First-principles data

PBE gives ordered W$_{0.75}$Mo$_{0.25}$O$_{3}$ (space group P4mm) (ε$_{biax}$ = +0.8% in the (001) plane) a mean in-plane stress, positive in tension of 3.299 GPa. PBE gives ordered Hf$_{0.75}$Zr$_{0.25}$O$_{2}$ (space group I-42m) (ε$_{biax}$ = -1.5% in the (100) plane) a mean in-plane stress, positive in tension of -6.387 GPa. r²SCAN predicts that KLaSn2O6 (space group P4/mmm) (+3% biaxial strain in the (001) plane) has a mean in-plane stress, positive in tension of 8.774 GPa. PBEsol gives β-AlGaO$_{3}$ (ε$_{biax}$ = -0.75% in the (001) plane) (remark: doubtful) a mean in-plane stress, positive in tension of -2.596 GPa. PBE predicts that Cs2Sn2Br3I3 (space group Pmmm) (-1.5% biaxial strain in the (001) plane) has a mean in-plane stress, positive in tension of -0.748 GPa. PBEsol gives GeSi$_{2}$N$_{4}$ (space group Cc) (ε$_{biax}$ = -1% in the (001) plane) a mean in-plane stress, positive in tension of -5.256 GPa. PBE gives Au7Cu3 (space group C2) (+3% biaxial strain in the (100) plane, other dimensions held) a mean in-plane stress, positive in tension of 6.960 GPa. rev-vdW-DF2 predicts that STO (SrTiO$_{3}$) (space group R3m) (biaxially strained by +2.25% in the (11-20) plane, cell otherwise fixed) has a mean in-plane stress, positive in tension of 6.703 GPa.